Relaxed structures from a DFT study of interstitial O near the interface of Al2O3 on Al0.25Ga0.75N(0001)

They can include metastable forms and reference structures, such as a clean host or a free molecule. Learned potentials proposed many of the starting structures, and made any amorphous part.

A periodic cell (Al71Ga56H4N75O80, charge -2), relaxed in HSE06:
286
Lattice="11.4785 0 0 -0.4415 11.47 0 -0.3357 -0.4538 23.5157" pbc="T T T"
N 3.535 0.911 0.069
N 5.624 3.186 0.103
N 2.551 4.007 0.142
N 10.987 4.802 0.069
N 7.886 5.498 0.093
N 0.388 1.697 0.224
N 8.766 2.392 0.168
N 4.74 6.288 0.235
N 6.963 8.582 0.186
N 3.968 9.329 0.226
N 0.834 10.144 0.159
N 6.566 0.162 0.32
N 1.762 7.097 0.276
N 10.101 7.853 0.266
N 9.158 10.906 0.308
Ga 2.213 2.192 0.741
Ga 10.513 3.032 0.73
Ga 7.396 3.721 0.695
Al 5.214 1.468 0.752
Ga 4.344 4.467 0.776
Ga 1.238 5.268 0.78
Ga 9.625 6.011 0.764
Ga 6.57 6.759 0.779
Al 3.514 7.582 0.834
Ga 0.389 8.368 0.845
Al 5.689 9.825 0.828
Ga 2.626 10.642 0.778
Ga 10.97 11.373 0.842
Al 8.32 0.706 0.862
Ga 8.714 9.073 0.864
N 5.195 1.398 2.697
N 2.171 2.178 2.722
N 10.535 2.983 2.702
N 7.423 3.73 2.704
N 4.331 4.495 2.744
N 9.637 6.026 2.743
N 6.541 6.801 2.742
N 3.415 7.569 2.732
N 5.678 9.892 2.731
N 2.58 10.677 2.743
N 8.262 0.679 2.751
N 1.255 5.314 2.751
N 0.411 8.318 2.794
N 8.749 9.09 2.797
N 10.959 11.387 2.779
Al 6.522 0.181 3.33
Al 3.462 0.941 3.346
Ga 8.758 2.476 3.341
Ga 5.659 3.202 3.322
Ga 2.561 3.989 3.342
Ga 7.859 5.511 3.343
Ga 4.768 6.29 3.345
Ga 3.891 9.37 3.345
Ga 0.38 1.717 3.36
Ga 10.966 4.76 3.366
Al 1.698 7.053 3.365
Ga 10.088 7.81 3.371
Ga 6.973 8.583 3.385
Ga 0.829 10.126 3.392
Ga 9.175 10.887 3.388
N 6.529 0.181 5.236
N 3.412 0.907 5.264
N 0.32 1.734 5.319
N 8.791 2.479 5.308
N 5.651 3.221 5.286
N 2.549 3.987 5.298
N 10.934 4.715 5.331
N 7.821 5.551 5.305
N 4.801 6.321 5.309
N 1.674 7.043 5.268
N 10.042 7.843 5.326
N 6.995 8.569 5.344
N 3.85 9.393 5.299
N 0.834 10.136 5.342
N 9.176 10.842 5.344
Ga 8.289 0.687 5.919
Ga 5.185 1.434 5.901
Ga 2.104 2.207 5.947
Al 10.508 2.97 5.941
Ga 7.423 3.74 5.909
Ga 4.323 4.514 5.892
Ga 1.227 5.262 5.946
Ga 9.612 6.03 5.915
Al 6.537 6.811 5.9
Ga 3.436 7.588 5.913
Ga 0.355 8.333 5.926
Al 8.738 9.088 5.92
Ga 5.64 9.873 5.912
Al 2.561 10.639 5.922
Ga -0.083 -0.072 5.953
N 10.492 2.919 7.849
N 4.262 4.504 7.835
N 6.53 6.812 7.789
N 8.744 9.101 7.812
N 2.568 10.617 7.822
N -0.061 -0.039 7.909
N 8.273 0.715 7.878
N 5.156 1.45 7.853
N 2.056 2.245 7.922
N 7.431 3.707 7.862
N 1.247 5.236 7.917
N 9.616 6.013 7.854
N 3.43 7.631 7.864
N 0.345 8.321 7.871
N 5.579 9.883 7.861
Ga 5.62 3.242 8.44
Ga 4.754 6.308 8.418
Ga 6.953 8.622 8.436
Ga 6.491 0.197 8.514
Ga 3.387 0.935 8.513
Al 0.324 1.708 8.53
Al 8.744 2.46 8.455
Al 2.561 3.99 8.497
Ga 10.91 4.729 8.516
Ga 7.839 5.528 8.464
Ga 1.676 7.059 8.508
Ga 10.052 7.795 8.492
Al 3.85 9.382 8.477
Ga 0.806 10.1 8.522
Ga 9.185 10.891 8.477
N 8.764 2.48 10.335
N 4.757 6.288 10.334
N 5.583 3.274 10.37
N 2.629 4.009 10.408
N 7.799 5.535 10.406
N 10.04 7.758 10.425
N 6.917 8.702 10.365
N 3.833 9.416 10.375
N 9.19 10.885 10.412
N 6.438 0.208 10.481
N 3.34 0.911 10.477
N 0.287 1.709 10.466
N 10.871 4.708 10.478
N 1.682 7.043 10.463
N 0.834 10.055 10.475
Ga 7.385 3.719 10.92
Ga 8.272 0.695 11.042
Ga 5.093 1.525 11.048
Al 4.37 4.572 10.998
Ga 1.216 5.237 10.966
Ga 6.495 6.864 10.963
Ga 3.473 7.591 11.003
Ga 8.73 9.104 10.979
Al 5.572 9.901 11.007
Ga -0.081 -0.147 11.109
Ga 2.057 2.26 11.084
Al 10.445 2.948 11.056
Ga 0.319 8.256 11.132
Al 2.528 10.618 11.107
Ga 9.53 6.009 11.183
H 8.353 0.717 12.579
O 7.29 3.32 12.737
O 4.735 4.753 12.748
O 6.6 7.34 12.716
O 5.284 9.858 12.743
O 1.095 5.109 12.778
O 3.827 7.416 12.801
O 9.047 8.95 12.79
O 4.675 2.038 12.85
O 10.366 2.979 12.867
O -0.291 10.846 12.901
O 2.564 10.834 12.898
O 1.819 2.486 12.989
O 8.984 6.064 12.99
O 0.172 7.92 12.988
Al 5.654 3.372 13.633
Al 8.162 7.624 13.573
Al 8.717 2.795 13.725
Al 5.288 8.229 13.715
Al 0.442 3.674 13.752
Al 10.59 9.306 13.812
Al 4.112 10.667 13.844
Al 3.944 5.967 13.866
Al 3.258 2.228 14.001
Al 0.77 6.469 13.994
Al 1.519 -0.168 14.14
O 8.613 1.236 14.614
O -0.417 5.163 14.618
O 6.906 8.553 14.747
O 5.45 0.358 14.824
O 4.117 3.569 14.843
Al 9.279 5.628 14.818
O 2.439 5.972 14.761
O 5.11 6.753 14.891
O 4.134 9.24 14.876
O 2.988 0.776 15.01
O 0.313 0.858 15.016
O 8.912 3.888 15.033
O 9.406 7.504 14.979
O 0.661 9.791 14.955
O 9.421 10.163 15.037
O 6.61 2.849 15.082
Al 10.078 0.411 15.267
Al 6.969 1.036 15.442
O 0.885 3.322 15.473
O 7.449 5.791 15.586
O 0.565 7.214 15.571
Al 7.971 9.506 15.822
Al 6.467 7.219 16.018
Al 7.426 4.077 16.182
Al 0.748 8.737 16.306
Al 4.432 0.759 16.37
Al -0.172 4.657 16.415
O 7.229 10.977 16.398
Al 2.037 6.363 16.504
Al 0.482 1.869 16.569
Al 4.252 3.927 16.586
Al 3.917 8.997 16.584
O 9.733 5.609 16.74
O 10.234 1.147 16.828
Al 9.56 7.41 16.886
O 2.379 8.153 16.946
O 6.09 1.284 17.04
O 7.91 8.155 16.984
O 3.786 2.303 17.16
O 5.874 4.369 17.228
O 5.231 7.924 17.227
O 10.686 8.825 17.204
O 3.23 5.195 17.309
O 3.867 10.65 17.278
O -0.338 3.275 17.544
O 0.705 5.723 17.541
O 8.431 3.638 17.665
Al 7.073 0.214 17.944
O 1.399 1.326 18.04
Al 9.54 2.3 17.972
Al 9.074 5.169 18.554
O 8.415 1.019 18.681
O 9.679 6.94 18.74
Al 3.405 2.309 18.885
Al 10.334 9.216 18.907
O 1.951 10 18.915
Al 5.926 4.513 19.029
Al 5.09 7.535 18.959
O 5.815 10.608 19.072
Al 1.531 0.01 19.236
O 2.158 3.568 19.242
Al 2.965 5.222 19.227
O 8.706 9.966 19.227
Al 3.785 10.482 19.199
O -0.588 10.882 19.248
Al 0.304 3.226 19.293
O 4.72 5.86 19.328
Al -0.039 6.417 19.316
O 10.499 1.989 19.501
O 10.624 4.693 19.521
O 1.854 6.548 19.528
O 3.802 8.601 19.465
Al 9.827 0.318 19.555
O 3.41 0.679 19.572
O 4.883 3.171 19.583
O 7.542 5.057 19.594
O 0.137 8.242 19.606
Al 1.944 8.342 19.585
Al 7.087 9.577 19.701
O 6.533 7.958 19.815
O 1.531 -0.149 21.192
O 0.581 3.428 21.206
O 3.109 4.996 21.215
O 3.904 10.536 21.21
O 9.304 0.483 21.3
O 6.735 1.963 21.297
O 10.894 6.244 21.349
O 1.931 8.636 21.419
O 3.488 2.248 21.534
Al 5.274 2.864 21.474
O 8.951 3.736 21.494
O 5.842 4.664 21.505
Al 7.632 5.026 21.517
O 7.295 9.627 21.483
Al 3.217 0.44 21.581
Al 10.635 4.458 21.577
O 8.09 6.821 21.604
O 10.174 9.196 21.584
O 4.86 7.532 21.655
Al 6.671 7.952 21.739
Al 8.37 2.011 21.776
Al 2.264 3.55 21.757
Al 3.643 8.892 21.825
Al 0.525 9.694 21.774
Al 4.507 5.792 21.871
Al 9.754 7.414 21.919
Al 8.812 10.342 21.995
H 0.073 1.207 22.72
H 6.243 -0.287 22.81
H 1.374 6.673 22.771

A periodic cell (Al71Ga56H4N75O80, charge -1, net moment 1 μB), relaxed in HSE06:
286
Lattice="11.4785 0 0 -0.4415 11.47 0 -0.3357 -0.4538 23.5157" pbc="T T T"
N 3.484 0.883 0.016
N 5.57 3.175 0.051
N 2.527 3.995 0.118
N 10.946 4.789 0.106
N 7.837 5.49 0.075
N 0.799 10.087 0.061
N 0.352 1.679 0.202
N 8.718 2.395 0.161
N 4.705 6.286 0.198
N 6.916 8.589 0.191
N 3.941 9.327 0.239
N 6.529 0.162 0.321
N 1.73 7.08 0.278
N 10.035 7.839 0.331
N 9.108 10.918 0.335
Al 5.165 1.456 0.725
Ga 2.179 2.177 0.719
Ga 10.472 3.005 0.747
Ga 7.341 3.715 0.686
Ga 2.563 10.62 0.749
Ga 4.315 4.464 0.762
Ga 1.216 5.252 0.793
Ga 9.568 5.994 0.801
Ga 6.53 6.76 0.775
Al 3.484 7.573 0.835
Ga 0.351 8.352 0.847
Ga 10.953 11.335 0.801
Al 8.277 0.715 0.882
Ga 8.661 9.089 0.898
Al 5.656 9.833 0.852
N 5.164 1.395 2.673
N 2.148 2.171 2.698
N 10.511 2.971 2.703
N 7.391 3.727 2.69
N 4.31 4.493 2.725
N 6.516 6.799 2.734
N 3.394 7.562 2.727
N 5.653 9.892 2.742
N 2.547 10.67 2.716
N 10.944 11.372 2.748
N 8.235 0.683 2.761
N 1.234 5.304 2.751
N 9.607 6.013 2.76
N 0.389 8.309 2.79
N 8.719 9.091 2.816
Al 6.495 0.184 3.334
Al 3.436 0.933 3.332
Ga 0.361 1.7 3.35
Ga 8.73 2.478 3.349
Ga 5.631 3.196 3.317
Ga 2.544 3.979 3.339
Ga 4.747 6.285 3.348
Ga 3.862 9.368 3.341
Ga 10.946 4.749 3.374
Ga 7.827 5.505 3.352
Al 1.678 7.046 3.367
Ga 10.065 7.806 3.376
Ga 6.946 8.58 3.399
Ga 0.806 10.118 3.392
Ga 9.159 10.891 3.388
N 6.519 0.183 5.236
N 3.402 0.904 5.251
N 0.312 1.729 5.309
N 8.782 2.482 5.308
N 5.641 3.22 5.277
N 2.543 3.983 5.292
N 10.928 4.712 5.334
N 7.81 5.549 5.307
N 4.793 6.32 5.306
N 1.666 7.041 5.266
N 10.035 7.842 5.327
N 3.838 9.393 5.293
N 0.825 10.133 5.338
N 9.172 10.845 5.341
N 6.986 8.567 5.351
Ga 8.284 0.686 5.919
Ga 5.174 1.435 5.897
Ga 2.096 2.202 5.944
Al 10.504 2.965 5.942
Ga 7.414 3.739 5.912
Ga 4.317 4.513 5.891
Ga 1.223 5.261 5.947
Ga 9.605 6.03 5.918
Al 6.53 6.811 5.905
Ga 3.429 7.588 5.912
Ga 0.348 8.332 5.931
Al 8.735 9.09 5.923
Ga 5.63 9.874 5.91
Al 2.551 10.638 5.921
Ga 11.39 -0.074 5.957
N 5.161 1.455 7.847
N 4.271 4.507 7.832
N 6.538 6.815 7.792
N 8.758 9.107 7.817
N 2.572 10.62 7.821
N -0.052 -0.037 7.913
N 8.286 0.716 7.877
N 2.062 2.247 7.92
N 10.502 2.918 7.85
N 7.44 3.709 7.862
N 1.256 5.241 7.916
N 9.624 6.018 7.857
N 3.438 7.634 7.863
N 0.353 8.325 7.876
N 5.588 9.886 7.857
Ga 5.63 3.245 8.436
Ga 4.763 6.311 8.416
Ga 6.967 8.627 8.434
Ga 6.502 0.202 8.5
Ga 3.395 0.937 8.51
Al 0.334 1.706 8.538
Al 8.754 2.461 8.454
Al 2.571 3.992 8.492
Ga 10.919 4.731 8.511
Ga 7.847 5.531 8.465
Ga 1.684 7.065 8.509
Ga 10.064 7.8 8.5
Al 3.86 9.389 8.47
Ga 0.814 10.103 8.532
Ga 9.199 10.895 8.49
N 8.784 2.483 10.335
N 4.782 6.294 10.334
N 5.611 3.28 10.368
N 2.652 4.016 10.404
N 7.82 5.544 10.408
N 10.069 7.766 10.44
N 6.949 8.712 10.364
N 3.861 9.429 10.366
N 9.222 10.896 10.431
N 6.463 0.218 10.461
N 3.364 0.917 10.476
N 0.31 1.706 10.482
N 10.892 4.712 10.472
N 1.706 7.056 10.469
N 0.857 10.06 10.49
Ga 7.412 3.726 10.919
Ga 8.29 0.7 11.045
Ga 5.123 1.527 11.029
Al 10.465 2.952 11.046
Al 4.397 4.575 10.987
Ga 1.239 5.247 10.954
Ga 6.52 6.877 10.961
Ga 3.503 7.609 10.986
Ga 8.762 9.117 10.993
Al 5.603 9.915 10.987
Ga 2.083 2.267 11.077
Al 2.557 10.622 11.107
Ga -0.049 -0.154 11.156
Ga 9.553 6.014 11.174
Ga 0.347 8.265 11.152
H 8.332 0.717 12.584
O 7.348 3.357 12.748
O 4.787 4.758 12.741
O 6.647 7.367 12.716
O 5.352 9.9 12.726
O 4.738 2.035 12.842
O 1.105 5.131 12.765
O 3.911 7.47 12.779
O 9.11 8.98 12.807
O 10.399 3 12.862
O 2.618 10.822 12.899
O 1.877 2.514 12.985
O 9.008 6.088 12.99
O 0.233 7.936 13.029
O -0.218 10.809 12.955
Al 5.709 3.376 13.632
Al 8.211 7.661 13.557
Al 8.767 2.834 13.75
Al 0.479 3.686 13.693
Al 5.357 8.284 13.704
Al 4.042 6.018 13.802
Al 4.181 10.715 13.824
Al 10.657 9.277 13.892
Al 3.319 2.212 13.979
Al 0.812 6.499 14.008
Al 1.602 -0.234 14.187
O 8.696 1.256 14.61
O -0.393 5.243 14.595
O 2.508 6.005 14.653
O 5.542 0.387 14.812
O 4.191 3.535 14.849
Al 9.307 5.672 14.792
O 6.98 8.571 14.751
O 5.16 6.785 14.898
O 4.247 9.296 14.868
O 3.086 0.749 14.991
O 9.483 7.54 14.972
O 0.414 0.822 15.053
O 6.707 2.883 15.08
O 9.021 3.916 15.077
O 0.768 9.758 15.081
O 9.502 10.176 15.087
Al 10.165 0.429 15.264
Al 7.053 1.061 15.426
O 0.834 3.311 15.414
O 7.516 5.804 15.579
O 0.631 7.321 15.649
Al 8.042 9.52 15.831
Al 6.544 7.236 16.011
Al 7.491 4.101 16.208
Al 4.516 0.757 16.348
Al -0.19 4.617 16.309
Al 2.324 6.358 16.373
O 7.301 10.994 16.398
Al 0.542 1.889 16.557
Al 4.343 3.872 16.594
Al 0.947 8.876 16.6
Al 4.061 9.024 16.568
O 10.297 1.231 16.804
O 9.79 5.67 16.813
Al 9.651 7.455 16.872
O 2.632 8.046 16.855
O 6.168 1.314 17.026
O 7.995 8.163 16.986
O 3.83 2.266 17.139
O 0.841 5.799 17.097
O 5.358 7.956 17.232
O 5.931 4.377 17.252
O 3.293 5.133 17.301
O 10.747 8.795 17.297
O 3.975 10.663 17.3
O -0.245 3.343 17.571
O 8.501 3.69 17.684
Al 7.174 0.26 17.919
O 1.519 1.313 17.995
Al 9.606 2.353 17.969
O 1.529 9.744 18.308
Al 9.093 5.237 18.567
O 8.477 1.083 18.669
Al 3.25 2.219 18.804
O 9.726 7.048 18.86
Al 5.066 7.579 18.939
Al 10.302 9.239 18.95
Al 1.534 -0.139 19.047
Al 5.881 4.534 19.062
O 5.916 10.689 19.088
O 2.097 3.582 19.212
Al 2.914 5.224 19.21
O 8.695 10.008 19.246
Al 4.097 10.565 19.21
O -0.63 10.937 19.195
Al 0.272 3.33 19.345
O 4.65 5.917 19.325
O 3.759 8.739 19.303
O 1.674 6.565 19.385
O 3.398 0.507 19.461
O 10.536 2.046 19.513
O 4.782 3.178 19.544
O 10.646 4.806 19.538
Al 1.936 8.373 19.479
Al 9.839 0.379 19.585
O 7.525 5.101 19.585
Al -0.19 6.562 19.707
Al 7.114 9.585 19.728
O 6.489 8 19.82
O 0.09 8.421 19.959
O 1.587 -0.368 21.006
O 6.7 1.985 21.241
O 0.543 3.495 21.231
O 3.035 5.025 21.17
O 3.989 10.536 21.201
O 9.275 0.515 21.309
O 2.037 8.58 21.325
O 3.396 2.186 21.431
Al 5.211 2.844 21.409
O 5.785 4.665 21.431
Al 3.172 0.361 21.535
O 8.918 3.752 21.488
Al 7.58 5.034 21.511
O 10.806 6.278 21.47
O 7.225 9.662 21.503
O 8.009 6.831 21.616
O 4.817 7.548 21.611
O 10.015 9.188 21.65
Al 0.47 9.504 21.611
Al 2.236 3.544 21.744
Al 10.584 4.45 21.686
Al 8.318 2.027 21.778
Al 4.457 5.803 21.835
Al 6.613 7.98 21.756
Al 3.659 8.915 21.873
Al 9.62 7.451 22.017
Al 8.736 10.379 22.03
H 0.011 1.207 22.698
H 6.219 -0.309 22.812
H 1.363 6.652 22.774
